{"formula": "RbErP₂O₇", "sg": "P2₁/c", "xc": "DFT (r2SCAN)", "electron density-of-states effective mass [m0]": 0.52, "electron effective density of states (Nc) at 300 K [cm^-3]": 9.5e+18, "energy of the next conduction band above the lowest one [eV]": 1.12, "effective hole mass [m0]": 9.8, "mdh* [m0]": 7.7, "VB effective density of states at 300 K [cm^-3]": 5.4e+20}